Relaxed structures from a DFT study of these cases:
- solid Mg(C7H19Si2)2(C4H10O) (C7H19Si2 has SMILES C[Si](C)(C)[CH-][Si](C)(C)C, C4H10O has SMILES CCOCC); molecular crystal
- gaseous Mg(C7H19Si2)2(C4H10O) (C7H19Si2 has SMILES C[Si](C)(C)[CH-][Si](C)(C)C, C4H10O has SMILES CCOCC)

They can include metastable forms, forms that only their symmetry keeps from distorting, and reference structures, such as a clean host or a free molecule. Many lattices were held, and may come from another functional.

The crystal (Mg(C7H19Si2)2(C4H10O)), relaxed in rev-vdW-DF2 with the lattice free:
{"group": "C222_1", "cell": {"a": 9.588, "b": 16.533, "c": 16.914}, "sites": [["C", "8c", 0.0769, 0.4364, 0.8663], ["C", "8c", 0.0878, 0.2109, 0.6281], ["C", "8c", 0.1201, 0.3482, 0.0775], ["C", "8c", 0.1436, 0.0286, 0.6193], ["C", "8c", 0.148, 0.1577, 0.3871], ["C", "8c", 0.2124, 0.3599, 0.247], ["C", "8c", 0.2125, 0.058, 0.9549], ["C", "8c", 0.2133, 0.0784, 0.2318], ["C", "8c", 0.2484, 0.1315, 0.0042], ["H", "8c", 0.0006, 0.2017, 0.831], ["H", "8c", 0.0226, 0.4844, 0.833], ["H", "8c", 0.0287, 0.3782, 0.85], ["H", "8c", 0.0386, 0.0294, 0.6475], ["H", "8c", 0.0394, 0.164, 0.3662], ["H", "8c", 0.0426, 0.3974, 0.0812], ["H", "8c", 0.0451, 0.2138, 0.5676], ["H", "8c", 0.0577, 0.4467, 0.9299], ["H", "8c", 0.0685, 0.2925, 0.0987], ["H", "8c", 0.1034, 0.0744, 0.213], ["H", "8c", 0.1299, 0.4039, 0.2617], ["H", "8c", 0.1328, 0.2707, 0.6414], ["H", "8c", 0.1459, 0.1577, 0.4524], ["H", "8c", 0.1459, 0.3394, 0.0147], ["H", "8c", 0.148, 0.0742, 0.9035], ["H", "8c", 0.1532, 0.1631, 0.0238], ["H", "8c", 0.1685, 0.2989, 0.2563], ["H", "8c", 0.189, 0.326, 0.4687], ["H", "8c", 0.1901, 0.3849, 0.5567], ["H", "8c", 0.1937, 0.4734, 0.4329], ["H", "8c", 0.2017, 0.1317, 0.7896], ["H", "8c", 0.2049, 0.2128, 0.369], ["H", "8c", 0.2278, 0.4677, 0.6987], ["H", "8c", 0.2469, 0.3616, 0.7141], ["Mg", "4a", 0.0847, 0, 0.5], ["O", "4a", 0.1295, 0, 0], ["Si", "8c", 0.2229, 0.1283, 0.6414], ["Si", "8c", 0.2306, 0.0635, 0.3424]]}

A free molecule (18 C, 48 H, 1 Mg, 1 O and 4 Si atoms), relaxed in rev-vdW-DF2:
72
pbc="F F F"
H 3.602 -2.855 -1.652
H 2.326 -1.98 -2.546
H 2.47 -3.749 -2.693
H 2.045 -3.967 1.984
H 1.384 -2.502 2.764
H 3.085 -2.962 3.02
H 0.551 -3.127 -1.199
H 1.788 -4.03 -0.289
H 2.907 -1.05 1.402
H 3.603 -2.484 0.606
H -1.571 -1.845 -4.417
H -1.096 -3.035 -3.188
H -0.142 -1.544 -3.407
H -4.764 -1.353 -1.755
H -4.002 -2.935 -2.031
H -4.313 -1.842 -3.403
H -2.938 0.773 -3.648
H -1.515 1.25 -2.698
H -3.126 1.269 -1.952
H -4.215 0.8 0.199
H -3.913 1.016 1.937
H -2.7 1.549 0.75
H -2.177 -0.874 3.532
H -0.735 -0.377 2.638
H -1.179 -2.102 2.724
H -4.573 -2.026 2.251
H -3.631 -3.242 1.355
H -4.773 -2.192 0.489
H 1.894 1.454 4.436
H 3.031 0.697 3.302
H 1.379 0.05 3.48
H 2.139 4.524 1.601
H 3.535 3.499 2.003
H 2.456 4.087 3.294
H -0.38 3.235 3.453
H -1.07 1.874 2.546
H -0.751 3.414 1.724
H 0.017 4.272 -0.445
H -0.169 3.915 -2.177
H -0.976 2.893 -0.966
H 1.435 1.77 -3.576
H 0.634 0.5 -2.644
H 2.414 0.61 -2.651
H 2.955 3.981 -2.346
H 3.928 2.884 -1.338
H 3.071 4.248 -0.589
H -1.299 -2.366 -0.336
H 2.549 0.856 0.41
O 1.642 -1.984 0.096
Mg 0.311 -0.376 0.018
C 2.557 -2.903 -1.994
C 2.272 -2.931 2.278
C 1.59 -3.098 -0.842
C 2.7 -2.085 1.094
C -1.166 -1.953 -3.397
C -3.998 -1.879 -2.347
C -2.476 0.716 -2.648
C -3.435 0.76 0.977
C -1.587 -1.081 2.623
C -4.036 -2.218 1.306
C 1.973 0.978 3.445
C 2.483 3.709 2.258
C -0.363 2.714 2.481
C -0.053 3.454 -1.182
C 1.484 1.205 -2.629
C 2.997 3.474 -1.367
C -1.573 -1.288 -0.427
C 1.539 1.329 0.425
Si -2.287 -1.092 -2.13
Si -2.649 -0.956 1.05
Si 1.4 2.164 2.078
Si 1.486 2.361 -1.118

A free molecule (18 C, 48 H, 1 Mg, 1 O and 4 Si atoms), relaxed in rev-vdW-DF2:
72
pbc="F F F"
H 0.175 -4.271 -0.598
H 1.906 -4.715 -0.627
H 0.948 -4.779 -2.124
H 2.168 -2.893 2.184
H 2.357 -1.114 2.143
H 3.791 -2.152 2.281
H 2.352 -2.687 -2.125
H 0.614 -2.296 -2.059
H 3.579 -1.315 -0.073
H 3.357 -3.088 -0.009
H -1.621 -2.641 -3.349
H -0.703 -1.137 -3.627
H -2.314 -1.339 -4.338
H -4.925 -1.047 -1.115
H -4.322 -2.565 -1.815
H -4.805 -1.222 -2.88
H -3.299 1.308 -3.015
H -1.66 1.512 -2.362
H -3.063 1.577 -1.272
H -2.919 1.296 1.264
H -4.367 0.39 0.773
H -3.901 0.457 2.487
H -1.696 -1.237 3.661
H -0.529 -0.356 2.669
H -0.58 -2.139 2.615
H -4.414 -2.717 0.797
H -4.065 -2.642 2.543
H -3.035 -3.618 1.468
H 1.768 2.032 4.422
H 2.955 1.102 3.484
H 1.297 0.484 3.693
H 2.181 4.605 1.161
H 3.51 3.684 1.9
H 2.29 4.472 2.93
H -1.075 2.025 2.385
H -0.798 3.384 1.272
H -0.515 3.587 3.016
H 0.565 3.91 -2.446
H -0.503 3.152 -1.243
H 0.695 4.36 -0.73
H 1.697 1.386 -3.578
H 0.573 0.441 -2.598
H 2.324 0.092 -2.536
H 3.744 3.69 -0.706
H 3.615 3.351 -2.451
H 4.31 2.135 -1.353
H -1.273 -2.305 -0.493
H 2.595 0.753 0.613
O 1.619 -1.982 -0.303
Mg 0.329 -0.355 0.016
C 1.101 -4.218 -1.189
C 2.796 -2.068 1.817
C 1.438 -2.776 -1.513
C 2.933 -2.124 0.311
C -1.71 -1.545 -3.439
C -4.309 -1.468 -1.925
C -2.647 1.069 -2.157
C -3.505 0.384 1.46
C -1.204 -1.23 2.673
C -3.604 -2.675 1.542
C 1.892 1.397 3.53
C 2.436 3.92 1.986
C -0.415 2.881 2.175
C 0.523 3.515 -1.417
C 1.577 0.904 -2.593
C 3.526 2.905 -1.446
C -1.578 -1.241 -0.372
C 1.63 1.286 0.458
Si -2.535 -0.8 -1.901
Si -2.474 -1.185 1.256
Si 1.384 2.342 1.968
Si 1.811 2.155 -1.175
